Computed values

[PBEsol on rescaled r2SCAN geometries] TaSi2 (P6222), free-standing 1.07 nm diameter [2-1-10] nanowire, 30 atoms per repeat, as Ta10Si20, 300 K, current along the wire (remark: not checked against measurements; partly reconstructed from the ideal cut; functionals differ widely on its moments): ballistic conductance G_b = 2.76 G₀, ballistic electrical conductance divided by cross-section area = 0.238 ×10¹⁵ S/m², bulk-normalized ballistic conductance per area = 0.635, conductivity normalised by its bulk value at the same constant τ = 0.224
[DFT-PBEsol] substitutional Ta on Al sites at the RuAl(110)/TiN(111) interface (Ti-terminated TiN), solute coverage 1 atom per 1.64 nm², 13:21 coincidence cell, 11.3° rotation, TiN strained 1.7% and -1.2% (remark: not checked against measurements; an idealized interface, with no sites tried inside the TiN): minimum segregation energy over all sites, relative to a substitutional site in bulk RuAl (negative if bound) = 0.02 eV
[DFT-PBEsol] otherwise pristine 2×1-reconstructed silicon (001) surface, band of the wag of SiH2 bonded to two Ge (one mode per cell) at the reacting site before the step SiH2* → SiH* + H* (bridging neighbouring atoms of two dimers in one row (Ge and Ge)), 2.4 nm² surface cell (remark: not checked against measurements): surface-normal component of the infrared intensity per cell = 0.0 km/mol
[PBEsol with a finer k-mesh on r2SCAN+rVV10 geometries] capacitor at V = 0 (film: wurtzite Al0.86B0.14N (0001), both electrodes: NbN (111) with N termination), t = 8 cation layers, cation-ordered alloy (minority species in zigzag chains), NbN (B1) strained to lattice-match the film, monodomain state (remark: the same calculation in r2SCAN+rVV10 missed its lab check; an electrode reconstructed; an interface reacted; includes any change in the interface's bonding): Φ_n(P away from electrode) − Φ_n(P toward electrode) = 0.94 eV
[rev-vdW-DF2] aminated monoclinic HfO2(001) with 3.8 bridging NH2 and 3.8 bridging OH per square nanometre, band of the wag of NH2 bonded to two Hf (mixed with the twist of NH2 bonded to two Hf; 3 modes per cell) at the reacting site before the step N-H* + HfCl4 → N-HfCl3* + HCl, 1.1 nm² surface cell (remark: such values missed their lab check in r2SCAN+rVV10): harmonic vibrational frequency (intensity-weighted average) = 707 cm⁻¹
[DFT (r2SCAN)] trimolybdenum silicide (Pm-3n, cubic), one Cl atom captured by the Mo monovacancy, Cl coordinated by 6 Mo and 3 Si (remark: rough, from a coarse k-mesh): relaxation volume ΔV_rel = 3.2 Å3
[RPBE-D3(0) on r2SCAN+rVV10 geometries] one Ar atom on free-standing graphene with a divacancy whose 4 rim atoms each carry one H (remark: r2SCAN+rVV10 missed its lab check on the few such cases measured): adsorption energy at the physisorption minimum (negative for binding) = -0.111 eV
[r2SCAN+rVV10] α-In2Se3-type monolayer Ga2SeTe2 (Se-Ga-Te-Ga-Te, bottom to top), polar initial geometry, 4-coordinated metal lower and 6-coordinated metal upper, then relaxed (remark: the polar form is unstable; another form is lower than the polar one): unit-cell parameter = 3.976 Å
[RPBE on rescaled r2SCAN geometries] zirconium disilicide (Cmcm, orthorhombic), interstitial B (B_i) diffusion, in its equilibrium configuration B kicks out a host Si atom and occupies its site (remark: not checked against measurements; an unconverged hop may be higher): diffusion barrier along [001] without ZPE correction = 0.95 eV, energy barrier for [001] diffusion with zero-point vibrational energy from r2SCAN = 0.95 eV
[LAK + Landauer transport] nitrogen at the (001) twist boundary (Σ5) of fcc rhodium, interstitial solute, N/A = 2.77 nm⁻² (remark: the same calculation in r2SCAN missed its lab check on pure metals' clean boundaries; may not be converged): excess specific resistance relative to the clean boundary = 0.019 fΩ m², resistance–area product (RA) = 0.394 fΩ m²
[PBEsol on HSE06 geometries] wurtzite ZnO (P63mc), N on O's site next to Na on Zn's site, charge -1, spin 1/2, about C3v symmetry: spin population summed over all N atoms = 0.76 electrons, spin population summed over all Na atoms = 0.03 electrons, spin population summed over all O atoms = 0.14 electrons, spin population summed over all Zn atoms = 0.08 electrons
[r2SCAN ΔSCF on r2SCAN+rVV10 geometries] Ru(0001)-(2×2) with 0.25 ML of O in hcp sites, C atom (in C6H5S; bonded to H and 2 C, and to Ru of the surface; C-C 1.41 to 1.44 Å, C-surface Ru 2.36 Å) of reacted PhSH (split into C6H5S (on O and Ru) and H (on Ru)), coverage = 0.99/nm2 (remark: not checked against measurements; other products may be lower): core-level C 1s binding-energy shift (relative to C bonded to H and 2 C in gaseous PhSH, C-C 1.39 to 1.40 Å, after adding the adsorbate-free surface's work function) = -0.71 eV, initial-state part of the C 1s shift (relative to C bonded to H and 2 C in gaseous PhSH, C-C 1.39 to 1.40 Å, after adding the adsorbate-free surface's work function) = 2.01 eV, final-state (screening) part of the C 1s shift (relative to C bonded to H and 2 C in gaseous PhSH, C-C 1.39 to 1.40 Å, after adding the adsorbate-free surface's work function) = -2.72 eV
[DFT (r2SCAN)] Ga-Zn-O in the amorphous phase (Ga:Zn at. ratio 5:1), O atom (bonded to 2 Ga and 2 Zn; to 1 Ga and 2 Zn without the defect; 3.28 Å from the defect) at interstitial H (charge +1; as a hydroxyl; nearest metals Ga at 2.4 Å, Ga at 2.4 Å, Ga at 2.6 Å, Zn at 2.7 Å and Zn at 3.1 Å) (remark: not checked against measurements; a learned potential made the glass; without the cell's charged background, about 0.2 eV higher per unit of positive charge; with the core hole its sign may differ): O 1s XPS binding energy shift (initial-state approximation) referenced to the mean of all O sites in the defect-free film = -0.55 eV, initial-state oxygen 1s core-electron binding energy minus that of the same atom without the defect = 0.44 eV
[r2SCAN+rVV10//rev-vdW-DF2] reaction SiH3CH3* → CH3* + SiH3* on Ni/Si-terminated NiSi(111) precovered with 1.3 iPr-amd per nm², 1.54 nm² cell, iPr-amd: N,N'-diisopropylacetamidinate (remark: the same calculation in rev-vdW-DF2 missed its lab check on clean surfaces' barriers; the clean surface was searched harder than the layer; only an estimate, as no saddle converged; the clean surface's cell may differ in width; it binds differently on the clean surface): transition-state energy relative to that on the clean surface, both referenced to the gas phase = -0.22 eV
[rev-vdW-DF2//r2SCAN+rVV10] Ge(100)-(2×1), with one Br on each dimer atom, etch step (*Ge)GeBr3 + F(g) → *Ge• + GeBr3F(g) (F• breaking the last Ge-Ge back bond; once the site has reacted with 2 Br2), 1.28 nm² cell (remark: not checked against measurements; includes the strain of a crowded layer; other bonds change too): ΔE_rxn (separated reactants → separated products) = -5.34 eV, E(adsorbed products) − E(separated reactants) = -5.70 eV, energy to desorb the gaseous product = 0.36 eV
[ωB97M-V/SMD//B3LYP-D4] second intermediate in the aqueous cleavage of the Si-N bond of Si(OSiH3)(NH2)2-NHSiH3 (a cluster model of silicon oxynitride) by OH⁻ with N(CH3)4⁺, 3 further explicit waters, etchant at 1 mol/L, its parts already together, associative path; at this point: adduct: Si-N Wiberg bond order (bond to the leaving group) = 0.38, intrinsic atomic orbital partial charge on the central silicon atom = 1.74 e, IAO-derived partial atomic charge on the N being displaced = -0.95 e
[rev-vdW-DF2//r2SCAN+rVV10] HBr adsorbed on amorphous Si3N4 with 4.3 F and 4.3 NH per nm², coverage 0.86 per nm², intact (remark: not checked against measurements; one small patch, and a learned potential made the glass; the surface is metastable, as it has a lower form; at best metastable, as a reacted form is lower in r2SCAN+rVV10): adsorbate binding energy E_b (more negative = stronger binding) = -0.37 eV
[r2SCAN+rVV10 on rescaled rev-vdW-DF2 geometries] atomic S on the Ta(110) surface, 1.6 S atoms/nm², most stable site (remark: the same calculation in rev-vdW-DF2 missed its lab check on pure metals): S adsorption energy E_ads referenced to gas-phase H2S minus H2 (negative values are exothermic) = -3.68 eV
[RPBE-D3//r2SCAN+rVV10] acetic acid adsorbed on AlN(10-10), with one NH2 on each top Al and one H on each top N, coverage 1.08 per nm², intact (remark: not checked against measurements; at best metastable, as a reacted form is lower in r2SCAN+rVV10): adsorbate binding energy E_b (more negative = stronger binding) = -0.63 eV
[DFT (r2SCAN)] HfO2 (polar orthorhombic Pca2₁) doped with Sc on 6.25% of the cation sublattice and charge-balanced by vacancies on 1.56% of O sites, epitaxially strained to the (001) plane of the polar phase at +2% biaxial strain, in its own lowest-energy orientation, single Hf30Sc2O63 SQS (remark: not checked against measurements): shortest pseudocubic lattice parameter = 4.978 Å, intermediate pseudocubic lattice parameter = 5.130 Å, largest pseudocubic lattice parameter = 5.345 Å
[r2SCAN with HSE06 band edges] B-niobium(V) oxide, Ag interstitial defect (remark: a lower state may be missing; less sure for a partly filled d or f shell; a charge may not be stable; the host's gap is unsure): (3+/2+) charge transition level above the VBM = 1.37 eV, (3+/2+) charge transition level below the CBM = 2.69 eV, (2+/+) charge transition level above the VBM = 1.48 eV, (2+/+) charge transition level below the CBM = 2.58 eV
[rev-vdW-DF2 with HSE06 band edges] Ga7AlAs8 (F-43m, cubic), P-on-Ga substitution, chemically ordered alloy, 4a site, 4 As neighbors, mean bond length 2.46 Å, elemental reservoirs (remark: not checked against measurements): energy of defect formation with the Fermi level at the gap centre = 2.28 eV, most stable charge state with the Fermi level at midgap = 1 e
[RPBE on r2SCAN geometries] tantalum nitride (P-62m, hexagonal), Co-on-Ta substitution, lowest of the nonequivalent sites, elemental-reference or zero-vacancy-energy bounds for the rich limits, equilibrium with other compounds disregarded (remark: not checked against measurements; may not be converged with the cell's size): defect formation energy of dissolved Co, Ta-rich chemical potentials, bulk Co reference = 2.85 eV, defect formation energy of dissolved Co, N-rich chemical potentials, bulk Co reference = 0.88 eV
[DFT (r2SCAN)] P42/nmc-phase HfO2 whose cation sites are 6.25% Ba and whose O sites are 3.12% vacant, the vacancies compensating the dopant, epitaxially strained to the (111) plane of the polar phase at 0% biaxial strain, in its own lowest-energy orientation, single Hf30Ba2O62 SQS (remark: not checked against measurements; the tetragonal cell is distorted, and is tetragonal only on average): shortest pseudocubic lattice parameter = 5.099 Å, intermediate pseudocubic lattice parameter = 5.167 Å, largest pseudocubic lattice parameter = 5.201 Å
[DFT (r2SCAN)] amorphous InGaZnO_x (In/Ga/Zn molar ratio 2/1/2), O atom (bonded to 1 Ga and 2 Zn; 3.97 Å from the defect) at interstitial H (charge -1; as a hydroxyl; nearest metals Zn at 2.5 Å, In at 2.8 Å, In at 3.0 Å, In at 3.1 Å and Zn at 3.2 Å) (remark: not checked against measurements; a learned potential made the glass; metals trap two of the electrons, and in HSE06 such forms are almost never as stable as charge +1; without the cell's charged background, about 0.2 eV higher per unit of positive charge; with the core hole its sign may differ): O 1s XPS binding energy shift (initial-state approximation) referenced to the mean of all O sites in the defect-free film = -0.02 eV, initial-state oxygen 1s core-electron binding energy minus that of the same atom without the defect = -0.06 eV
[DFT (r2SCAN)] β-gallium(III) oxide, S-on-O substitution paired with a Zn-on-Ga substitution, most stable configuration of each charge state (remark: its two charges lie on unlike sites or axes; not checked against measurements): (+/−) charge transition level above the VBM = 1.06 eV, ∂(ε(+1/-1) − E_VBM)/∂P = 4 meV/GPa, pressure coefficient of the energy separation from the (+1/-1) level up to the CBM = 41 meV/GPa
[hybrid DFT (HSE06)] zircon (ZrSiO4), H interstitial defect, N↑ − N↓ equivalent to 0 μB at q = +1 and 1 μB at q = 0 (remark: one charge is never the lowest (negative U)): ΔQ (+1/0) = 1.37 amu^½ Å, ΔR_max between charge states +1 and 0 = 0.10 Å
[DFT (r2SCAN)] Ta_Ir at the Σ3 (112)[1-10] STGB in CsCl-type IrAl, solute coverage of one atom per 0.88 nm² (remark: not checked against measurements): solute-induced change in the work of separation per solute atom in the Rice-Wang model, solute staying where cleavage leaves it (negative = embrittling) = -0.40 eV, Δ(2γ_int), solute left at its as-cleaved site = -0.07 J m-2, ΔE_seg,surf vs substitutional site in bulk IrAl, as-cleaved solute position, negative if bound = -1.47 eV
[DFT (r2SCAN)] H interstitial in amorphous In-Sn-Zn-O (In:Sn:Zn = 1:1:1), q = +1, hydroxyl, d(O–Sn) = 2.12 Å, d(O–Zn) = 2.19 Å, d(O–In) = 2.19 Å, d(H···O) = 1.99 Å to the next O (remark: a learned potential made the glass; this method's wavenumbers just missed their lab check): calculated harmonic O-H stretch frequency = 3470 cm⁻¹, interatomic distance of the O–H bond = 0.979 Å, net Bader charge of H = 0.62 e
[LAK on r2SCAN geometries] rutile GeO2:Ta (P42/mnm) with Ta_Ge on 2.08% of Ge sites, 7.5×10²⁰ cm⁻³, periodically doped with neutral impurities, r2SCAN cell parameters from before doping, excluding SOC (remark: not checked against measurements; one dopant per cell can't show mixed charge states; dopant states pin the Fermi level, so the carrier count is an estimate): free-electron-to-donor ratio n/N_D = 0.04
[r2SCAN+rVV10//rev-vdW-DF2] the reaction MoCp(CO)2(NO)* + O* → Mo(cyclo[CCHCHCHCH])(CO)2(NO)* + OH* on Mo(110) precovered with 11.4 O per nm², 1.75 nm² cell (remark: the same calculation in rev-vdW-DF2 missed its lab check on clean surfaces' barriers; the layer has a lower arrangement that the search missed; the layer rearranges into a higher form than its reference, and a lower one may exist; the clean surface's cell may differ in width): transition-state energy relative to that on the clean surface, both referenced to the gas phase = 3.63 eV
[DFT (r2SCAN)] sapphire (aluminum oxide), La-on-Al substitution paired with a Si-on-Al substitution, most stable configuration of each charge state (remark: not checked against measurements): relaxation volume in charge state -1 with the Fermi level at the valence band maximum = 28.4 Å3, V_rel (q = -1, E_F = CBM) = 20.5 Å3, dE_f/dε_∥ ((001) biaxial strain, tension positive, charge state -1, E_F = E_VBM) = -938 meV/%, dE_f/dε for uniaxial stress ∥ [100] (ε > 0 in tension, q = -1, E_F = E_VBM, min. over orientations) = -359 meV/%, maximum strain derivative of the defect formation energy over orientations, uniaxial tension along [100], charge state -1, Fermi level at the VBM = -294 meV/%